Calculated properties

| Compound | Symmetry | Case | Theory | Remark | Result |
|---|---|---|---|---|---|
| orthorhombic MnBBiO | Pmc2_1 | - | PBEsol+DMFT | - | largest lasting moment of a d shell in the paramagnet 4.592 μB; largest instantaneous moment of a d shell 4.641 μB |
| orthorhombic P2S2Se | Immm | - | DFT-r2SCAN | - | density 3.665 g/cm³; mean distance to the nearest neighbour 2.421 Å; lattice constant a 3.496 Å; lattice constant b 4.913 Å; lattice constant c 10.82 Å; mean distance from the P site to its 6 nearest neighbours 2.470 Å |
| Al2B6N5P3 | P3m1 | -1% uniaxial strain along [1-100] | DFT-r2SCAN | - | lattice constant a 2.933 Å; lattice constant c 19.73 Å; density 3.163 g/cm³; mean distance to the nearest neighbour 1.702 Å; shortest distance from B to its first shell of neighbours 1.556 Å; longest distance from B to its first shell of neighbours 1.967 Å |
| trigonal MgCdZn4Se6 | P3m1 | - | evGW@r2SCAN | - | calculated band gap 2.4 eV |
| monoclinic K2CAs2 | C2/m | - | optB86b-vdW | - | calculated band gap 1.3 eV |
| monoclinic C7H4BrNS | P2_1 | - | HSE06+D3 | - | volume 13 Å³ per atom |
| orthorhombic ZrGe3 | Cmcm | - | DFT-r2SCAN | - | shear modulus (Hill average) 69.00 GPa; Young's modulus (Hill average) 170.4 GPa; Poisson's ratio (Hill average) 0.235; longitudinal speed of sound in a polycrystal 5.335 km/s; transverse speed of sound in a polycrystal 3.141 km/s; elastic Debye temperature 392.9 K |
| monoclinic Ca2Zr3O8 | C2/m | - | rigid-ion Morse (force field) | - | bulk modulus 116 GPa |
| orthorhombic LaPdSi2 | Cmcm | - | HISS+SOC | - | volume 19 Å³ per atom |
| rhombohedral MgPb3Se2Te2 | R3m | - | DFT-HSE06 | - | calculated smallest direct gap 1.104 eV |
| rhombohedral CoAgSn6 | R-3 | - | DFT (LDA) | - | density of states within about 0.2 eV of the Fermi level 0.495 states/eV per atom |
| cubic V6PdPt | Pm-3 | - | DFT-HSE06 | - | calculated band gap 0.0 eV |
| Lu3PtAu2 | P4/mmm | - | MACE-MPA-0 (machine-learned potential) | - | formation energy -1.0 eV per atom |
| rhombohedral ordered GeS0.5Se0.25Te0.25 | R3m | R3m order with 10% unlike pairs | DFT-PBEsol | doubtful: it relaxed to a cell whose proportions differ from the given one's by over 8% | formation energy -0.2 eV per atom |
| tetragonal TbYIn2Al4 | P4/mmm | - | MACE-MPA-0 (machine-learned potential) | - | shear modulus (Hill average) 43.48 GPa; Young's modulus (Hill average) 106.4 GPa; elastic constant C11 109.3 GPa; elastic constant C12 41.06 GPa; elastic constant C13 41.96 GPa; elastic constant C33 109.9 GPa |
| orthorhombic Cr2Fe | Fmmm | - | DFT-PBEsol | - | net magnetic moment 0.6 μB per atom |